Calculated properties

r2SCAN predicts that CaPdGa2Si in Cmcm has a quadrupole coupling size (Pd) of 94.5 MHz, a highest NQR line (Pd) of 28.0 MHz, a field gradient Vzz (Ga) of 2.11 ×10²¹ V/m², a field gradient's asymmetry (Ga) of 0.29, a quadrupole coupling size (Ga) of 8.74 MHz and a highest NQR line (Ga) of 4.43 MHz.
r2SCAN+rVV10 predicts that strontium monoselenide in R3m has a hole mass (in the ab plane) of 2.4 m_e and a hole mass (along c) of 0.24 m_e.
r2SCAN predicts that AlLa6Sn in P4/mmm has a sizes of spin moments (with spin-orbit coupling, La) of 0.28 μB and a net spin moment (with spin-orbit coupling) of 2.65 μB per formula unit.
r2SCAN predicts that CuGaMg in P-62m has a plasma frequency of 5.76 eV, a rms Fermi velocity of 8.43 ×10⁵ m/s, a resistivity times mean free path of 13.9 ×10⁻¹⁶ Ω m², a lowest plasma frequency of 5.50 eV, a highest plasma frequency of 6.26 eV and a resistivity times mean free path along best axis of 12.7 ×10⁻¹⁶ Ω m².
r2SCAN shifted to the HSE06 gap gives Rb3CmF8 in I4/mmm a calculated onset above band gap of 0.04 eV, an onset of direct absorption at 10 per μm of 1.76 eV, a direct absorption at 589 nm of 5.9 per μm and an efficiency of an ideal solar cell 0.5 μm thick by direct absorption of 24.9 %.
r2SCAN+rVV10 shifted to the HSE06 gap gives Ag2HgSSe3Si in Cm a refractive index at 589 nm (nearly perpendicular to the bc plane) of 2.89, a refractive index at 589 nm (along b) of 3.18 and a refractive index at 589 nm (at 9° from c) of 3.20.
r2SCAN+rVV10 gives C15H14BrNO3 in P-1 a calculated band gap of 2.87 eV.
r2SCAN gives ThNi2H2 in P6/mmm a formation energy of -0.39 eV/atom.
r2SCAN gives O12PtSr4Ti3 in P4/m a mean electron effective mass of 0.42 m_e.
r2SCAN gives BiSn3Ti12 in Pmmm a formation energy of -0.30 eV/atom.
r2SCAN gives BaIr4Ge6 in Fmm2 a states at the Fermi level per eV per atom of its element (Ba 5d) of 0.090, a states at the Fermi level per eV per atom of its element (Ir 5d) of 0.16, a states at the Fermi level per eV per atom of its element (Ge 4s) of 0.012 and a states at the Fermi level per eV per atom of its element (Ge 4p) of 0.13.
r2SCAN+U predicts that CoO7P2Zn in P-1 has an elastic constant (C24) of 15.4 GPa, an elastic constant (C25) of -1.3 GPa, an elastic constant (C26) of 10.7 GPa, an elastic constant (C34) of 7.3 GPa, an elastic constant (C35) of -25.7 GPa and an elastic constant (C36) of -0.9 GPa.
r2SCAN gives GaLa2Ni3Sn4 in P-4m2 a plasma frequency of 4.10 eV, a rms Fermi velocity of 5.78 ×10⁵ m/s, a resistivity times mean free path of 17.6 ×10⁻¹⁶ Ω m², a lowest plasma frequency of 2.56 eV, a highest plasma frequency of 4.69 eV and a resistivity times mean free path along best axis of 13.8 ×10⁻¹⁶ Ω m².
r2SCAN+rVV10 gives Cs3P2S8Sm in P21/c a hole mass (along b) of 0.74 m_e and a hole mass (at 6° from the normal to the bc plane) of 8.6 m_e.
r2SCAN gives Cr4Mn2Zn3C3 in C2/c a states at the Fermi level of 0.45 per eV per atom.
r2SCAN+U+rVV10 predicts that Br8Fe2Sn in C2/m has an energy above hull of 137 meV/atom, a density of 3.99 g/cm³ and a formation energy with spin-orbit coupling of -0.653 eV/atom.
r2SCAN+U+rVV10 predicts that manganese hydrazinium sulfate in P-1 has a field gradient Vzz (Mn) of -2.87 ×10²¹ V/m², a field gradient's asymmetry (Mn) of 0.55, a quadrupole coupling size (Mn) of 22.9 MHz, a highest NQR line (Mn) of 6.54 MHz, a field gradient Vzz (S) of -0.53 ×10²¹ V/m² and a field gradient's asymmetry (S) of 0.73.
r2SCAN predicts that epsilon-NbN in P63/mmc has an electrons per atom (filled shells, Nb 4d) of 3.5, a band centre from the Fermi level (filled shells, Nb 4d) of -4.13 eV, an electrons per atom (filled shells, N 2p) of 4.1 and a band centre from the Fermi level (filled shells, N 2p) of -5.98 eV.
r2SCAN gives Ca2Ga3Ir4Mg in P-4m2 an absorption of a small sphere in water (400 to 700 nm) of 16 μm²/μm³ and an absorption of a small sphere in water (700 to 1350 nm) of 5.5 μm²/μm³.
r2SCAN gives cesium heptafluoroxenate(VI) in P213 a bulk modulus of 16 GPa.
r2SCAN predicts that La2S3Y in I4/mmm has a colour CIELAB (L*) of 72, a colour CIELAB (a*) of 17, a colour CIELAB (b*) of 36 and a colour CIELAB (C*) of 39.
r2SCAN gives Mg3Cd in P63/mmc a mean Bader basin volume (Mg) of 10.0 Å³ and a mean Bader basin volume (Cd) of 55.3 Å³.
r2SCAN+rVV10 gives Cs2NpPaS4 in P2/m a volume of 29.4 Å³/atom.
r2SCAN predicts that La2PdAu3Al4 in P-4m2 has a nearest neighbours (Au–Al) of 2.56 Å, a nearest neighbours (Pd–Al) of 2.56 Å and a nearest neighbours (La–Au) of 3.37 Å.